{"compound": "Sr3Ni2O5", "space_group": "Immm, no. 71", "system": "at 600 K", "method": "r²SCAN+U", "median free path (heat carriers) [nm]": 10, "median speed (heat carriers) [km/s]": 3.4, "median lifetime (heat carriers) [ps]": 2.7}